Computed values

Q: What does r2SCAN give for LuPdAl (Pnma)?
A: The formation energy from the elements is -0.92 eV per atom.

Task: estimate the HSE06 result for Sr2LuSbO6 (R-3).
Answer: magnetic moment per atom 0.00 Bohr magnetons per atom

Q: What does r2SCAN+rVV10 give for CuHgSeI (P3m1)?
A: The magnetic moment per atom is 0.00 Bohr magnetons per atom.

Q: What does HSE06 give for Mg4CdSeS4 (I-4)?
A: The calculated direct gap Eg^dir is 3.77 eV.

Task: estimate the PBE result for LiGd2MnO6 (P21/c).
Answer: V/N 11.1 Å3/atom

Task: estimate the r2SCANh result for Na2SrO2 (Fdd2).
Answer: calculated Eg 3.48 eV

Task: estimate the HSE06 result for Tl2CdSnS4 (P4/nbm).
Answer: calculated Eg 1.47 eV

Task: estimate the r2SCAN result for Cs3LiPb4 (Pmn21).
Answer: magnetic moment per atom 0.00 Bohr magnetons per atom